According to r²SCANh, Tl₄CdTe₃ in I4/mcm has a calculated E_g of 0.0 eV.
According to an optimally tuned hybrid (PBE-based), CaPbSe2 in R-3m has a tuned short-range Fock exchange fraction α of 29.4 % and a WF spread Ω for the orbital used to tune the hybrid of 3.47 Å².